Calculated properties

HfO2/SiO2 doped with La on (001)-oriented Si, O atom (bonded to 2 Hf at 1.91 to 1.97 Å with an angle of 144°; 2.3 Å into the amorphous HfO2 from the SiO2/HfO2 interface nearest the channel's upper face) in a stack by r²SCAN ΔSCF on HSE06 geometries (remark: atoms' shifts narrowly missed their lab check; one small model of the interface; includes this model's interface dipole) -> O 1s core-level shift (CLS) from the average BE inside the amorphous SiO2 covering the channel's upper face -2.78 eV
NH2/NH-terminated a-Si3N4 after NH2 → F exchange at 2.6 sites/nm² (rearranged structure), 1.16 nm² supercell by r²SCAN+rVV10 (remark: from a provisional projection; one patch of a glass that a learned potential made) -> pre-modification mean ICOHP of the back bonds to N that survive, at surface Si that becomes bonded to 1 added F -7.84 eV, bond-averaged ICOHP for intact back bonds from surface Si with 1 added F to neighboring N, after modification -8.11 eV
amorphous In-Ga-Zn oxide (In:Ga:Zn = 3:2:1), In atom (neighbours O at 2.10, 2.11, 2.16, 2.17 and 2.21 Å; nearest metal Zn at 3.37 Å; 5.11 Å from the defect) at an O vacancy (charge +1; the missing O was bonded to 3 In; nearest metals In at 2.1 Å, In at 2.2 Å, In at 2.3 Å, Ga at 3.0 Å and Ga at 3.4 Å) by HSE06 on r²SCAN geometries (remark: not checked against measurements; a learned potential made the glass; it may ionize in a larger cell; this method's Ga and In couplings were 30 to 70% too small in two measured radicals; the isotropic part lacks core polarization; this form is never the stable one in HSE06) -> isotropic hyperfine interaction with the indium-115 nucleus 105 MHz, principal value of A(¹¹⁵In) with the smallest magnitude 103 MHz, A_mid(¹¹⁵In) (hyperfine principal value of intermediate magnitude) 103 MHz, principal value of A(¹¹⁵In) with the largest magnitude 109 MHz
amorphous Ga2O3, Ga atom (bonded to 5 O; 3.25 Å from the defect) at an O vacancy (charge 0; the missing O was bonded to 3 Ga; nearest metals Ga at 1.5 Å, Ga at 1.7 Å, Ga at 2.2 Å, Ga at 3.3 Å and Ga at 3.5 Å) by HSE06 on r²SCAN geometries (remark: such values missed their lab check; a learned potential made the glass) -> NQCC C_Q for Ga-71 -15.7 MHz
gas-phase reaction Fe(dmap)3 → Fe(dmap)2 + dmap, dmap: 1-dimethylamino-2-propoxo by PBE0-D3(BJ) -> interatomic distance from iron to the oxygen atom of the leaving ligand in the reactant 1.831 Å, interatomic distance from iron to the nitrogen atom of the leaving ligand in the reactant 3.712 Å, total Mayer-Wiberg bond order to the leaving ligand 0.61, inverse compliance constant of the breaking bond 278 N/m, Σq_Bader over the atoms of the leaving ligand, reactant state -0.65 e, electronic dissociation energy with fragments kept at their geometries in the reactant 352 kJ/mol
amorphous Al2O3 with 7.2 OH per nm², reaction O-H* + MoO2Cl2 → O-MoO2Cl* + HCl at a full inhibitor layer of hexafluoroacetylacetone (enol) (bound by Hhfac + OH* → C5HO2F6* + H2O; 2.7 per nm²), 1.11 nm² cell, gas at 10 Pa by transition-state theory on optB88-vdW//r²SCAN+rVV10 (remark: not checked against measurements; one patch of a glass that a learned potential made; the slab has a lower form; with estimated vibrations) -> log10 of the site-normalised net rate (s⁻¹) at 250 °C, parallel reactions not considered -9.5, log10 of the site-normalised net rate (s⁻¹) at 400 °C, parallel reactions not considered -7.6, log10 of the site-normalised net rate (s⁻¹) at 550 °C, parallel reactions not considered -6.4
isolated system of one neutral chromium atom and one neutral iron atom, pair energy minus the sum of the isolated-atom energies, lowest state found by scalar-relativistic MP2 (remark: not checked against measurements) -> interaction energy at a separation of 0.25 Å 6947.7 eV, interaction energy at a separation of 0.3 Å 4445.2 eV, interaction energy at a separation of 0.35 Å 2999.3 eV, interaction energy at a separation of 0.4 Å 2120.6 eV, interaction energy at a separation of 0.45 Å 1535.9 eV, interaction energy at a separation of 0.5 Å 1073.6 eV
SiH3Br(ads) → SiH2Br(ads) + H(ads) on Si-terminated Mo3Si(110) by r²SCAN+rVV10//rev-vdW-DF2 (remark: not checked against measurements) -> ΔE_rxn (species adsorbed separately) 0.28 eV